DFT results

Within rev-vdW-DF2, the band of the Hf-N stretch of NH bonded to Hf and Si (mixed with the skeletal bend at Si bonded to N and three Si; one mode per cell) at the reacting site after the step N-H* + HfCl4 → N-HfCl3* + HCl on NH₂/H-terminated Si(100)-(2×1) (one of each per dimer, all NH₂ on the same side of the dimer row) (supercell cross-section 1.2 nm²) (remark: the product may have lower forms) is found to have a mean length of the stretching bonds of 2.008 Å.

The band of the symmetric Si-Cl stretch of Cl bonded to Si (mixed with the motion of the slab's own bonds; skeletal bend at Si bonded to three Cl and O; one mode per cell) at the reacting site before the step O-H* + O-SiCl3* → (O)2SiCl2* + HCl (earlier: SiCl4 binds at O-H and loses Cl as HCl) on a-SiO₂ with 4.1 surface OH sites per nm² (supercell cross-section 1.5 nm²) was studied in DFT (PBEsol) (remark: one small patch, and a learned potential made the glass), where its mean length of the stretching bonds equals 2.027 Å.